compound & method & segregation energy ΔE$_{seg}$ vs. bulk [eV] & change in n-type Schottky barrier height [eV] \\
\hline
sample 2 of Si$_{0.5}$Ge$_{0.5}$ contacted by amorphous Ti$_{0.33}$(Si,Ge)0.67 with the Si atom at site 1 of plane 1 (adjacent to 2 Ge and 2 Si) replaced by As & r²SCAN (VASP, unrelaxed) & -0.93 & -0.300 \\
substitutional Sb on Si site 1 of plane 2, with 4 Si nearest neighbors, in sample 4 of an amorphous Pt$_{0.50}$Si$_{0.50}$ contact to Si & HSE06 with spin–orbit coupling & -1.14 & -0.407 \\